Calculated properties

Q: What does r²SCAN+rVV10 give for the reaction O-H* + HfCl4 → O-HfCl3* + HCl at a full inhibitor layer of 1-hexyne (bound by BuCCH + OH* → C6H9* + H2O; 5.0 per nm²), less one molecule per cell, on amorphous HfO<sub>2</sub> surface bearing 6.7 OH groups per nm² (cell footprint 1.19 nm²) (remark: not checked against measurements; from a constrained structure, not a true saddle; one patch of a glass that a learned potential made; the true top may be higher)?
A: The energy of the transition state with respect to the separated reactants is -0.40 eV, the E<sub>TS</sub> − E<sub>IS</sub>, with the adsorbed state as initial state (IS) is 0.20 eV and the change in transition-state energy due to the inhibitor (inhibited − uninhibited, most favorable site on each) is 1.25 eV.